Within r2SCAN+rVV10, the (001) surface of Li3Pb2Lu3Te8 (space group P2/m) is found to have a surface energy of 0.41 J/m2.

Within DFT (PBEsol), a (1 1 1) slab of Hf-Ti-Pt-Zn compound HfTiPt₄Zn₂ (space group P4/mmm, No. 123) is found to have a surface energy of 2.12 J/m2.